[r²SCAN+rVV10] cubic antiperovskite Li3OBr: asymmetry η of the gradient at Li = 0.00, quadrupole coupling of ⁷Li = 0.595 MHz